DFT results

Calculations on 4H-zinc sulfide (P6$_3$mc) with DFT (PBE) yield an a of 3.850 Å, a cell length c of 12.60 Å, a D$_{calc}$ of 4.001 g cm⁻³ and a mean nearest-neighbour distance of 2.359 Å. Experimentally, it has a = 3.806, c = 12.44 Å (4H). Experimentally, ZnS (phase not stated) has a density of 4.09 g/cm³ (298 K, CVD).

With DFT (PBEsol), we obtain for FePtNi$_6$ (Pmm2) (-1% biaxial strain in the (010) plane) an a of 4.037 Å, a unit-cell edge length b of 5.087 Å, a cell length c of 4.303 Å, a D$_{calc}$ of 11.33 g cm⁻³, a mean nearest-neighbour distance of 2.471 Å and a smallest first-neighbour distance of nickel of 2.460 Å.

With DFT (PBEsol), we obtain for FeRu (P4/mmm) (remark: doubtful) an a of 2.570 Å, a cell length c of 3.546 Å, a D$_{calc}$ of 11.13 g cm⁻³, a mean nearest-neighbour distance of 2.539 Å, a smallest first-neighbour distance of iron of 2.539 Å and a largest Fe–ligand distance in the first coordination shell of 2.570 Å.

With r2SCAN+D3(BJ), we obtain for Hf$_2$ZrTiSe$_8$ (P$\bar{3}$m1) an a of 3.711 Å, a cell length c of 24.56 Å, a D$_{calc}$ of 6.395 g cm⁻³, a mean nearest-neighbour distance of 2.643 Å, a smallest first-neighbour distance of titanium of 2.587 Å and a largest Ti–ligand distance in the first coordination shell of 2.587 Å.